1. AgCuPd6Ca8 [No. 42]: SOGGA (remark: doubtful: it includes the strain energy of another functional's geometry) energy of mixing from Ca4Pd3Cu and Ca4Pd3Ag in the Pmm2 structure 0.790 meV/atom